compound & space group & system & method & calculated band gap [eV] \\
\hline
Co₆Fe₆BaB₆ & R-3m & - & DFT (r2SCAN) & 0.00 \\
Ta₂Al₃InGd₄O₁₆ & P2₁ & - & hybrid DFT (HSE06) & 2.45 \\
BSF & P3c1 & - & hybrid DFT (HSE06) & 4.97 \\
Pd₂Ca₂Sb & P4/mbm & - & DFT (r2SCAN) & 0.00 \\
Al₃YN₄ & Pmc2₁ & start: r²SCAN & GW (G0W0 from r2SCAN) & 4.29 \\
Ba₃O₄ & Cmcm & - & DFT (r2SCAN) & 2.19 \\
Hf₈In₂N₉ & R-3m & - & DFT (r2SCAN) & 0.00 \\
BeMn₁₆Ca₇As₁₆ & Pm & - & hybrid DFT (HSE06) & 0.68 \\